crystal; symmetry; system; method; remark; result
Au on W's site in amorphous W39Si23N38; -; mean over sites; r2SCAN meta-GGA; a learned potential made the glass; "Bader partial charge of gold -0.53 e; Au Bader volume 19.6 Å^3; Au magmom 0 μB; minimum interatomic distance to Au 2.25 angstrom"
ruthenium aluminide (RuAl); Pm-3m, cubic; vacancy-mediated Au diffusion, Au substituting for Al together with an Al vacancy as the initial state, whose lowest-energy solute-vacancy complex places Au on an Ru site; r2SCAN meta-GGA; a structure wasn't relaxed in its final electronic state; "Q_Bader(Au), lowest-energy state -1.47 e; local magnetic moment on Au in the most stable configuration 0.02 μB; relaxation volume in the lowest-energy state 0.2 Å^3; minimum Au-Al distance in the ground state 2.63 angstrom; minimum Au-Ru distance in the ground state 2.74 angstrom"
interstitial Au in amorphous HfSiO4; -; charge state +1, averaged over cells; r2SCAN meta-GGA; a learned potential made the glass; "Bader charge of Au in the initial-state minimum before the hop 0.49 e; M_tot at the migration IS 0.0 μB; d_min(Au–X), X = any atom, migration initial state 2.01 angstrom; initial-state strain energy of the glass matrix for migration 0.71 eV"
platinum dialuminide (PtAl2); Fm-3m, cubic; Au replacing Pt; r2SCAN meta-GGA; -; "partial charge on gold from Bader analysis -3.38 e; μ(Au) 0 μB; relaxation volume ΔV_rel 3.2 Å^3; closest Au-Al contact 2.62 angstrom"
TiSi; Pnma; Au migration by the vacancy mechanism, on Si's site, paired with a vacancy of Si, axes b < c < a; r2SCAN meta-GGA; -; "Q_Bader(Au), lowest-energy state -1.76 e; local magnetic moment on Au in the most stable configuration 0 μB; relaxation volume in the lowest-energy state 3.3 Å^3; minimum Au-Si distance in the ground state 2.44 angstrom; minimum Au-Ti distance in the ground state 2.59 angstrom"